| formula | symmetry | functional | theoretical minimum direct band gap [eV] |
|---|---|---|---|
| Ca2Ta(PO4)3 | Fddd | hybrid DFT (HSE06) | 4.80 |